crystal	case	functional	remark	shortest Co-Co distance from the antisite atom [Å]	shortest Co-Si distance from the antisite atom [Å]	Bader charge of the Co antisite atom [e]	Hirshfeld magnetic moment of the Co antisite atom [μB]	Voronoi volume of the Co antisite atom [Å³]
Co incorporated on the Si sublattice at the CoSi2/3C-SiC coincidence interface (both crystals (111)-oriented and Si-terminated)	most favourable site, a single antisite atom per 1.10 nm², 9:13 in-plane cell ratio, misoriented by 13.9°, SiC strained 1.5%/1.5%	r²SCAN	an idealized interface, with no sites tried inside the SiC	2.34	2.55	0.26	1.81	13.4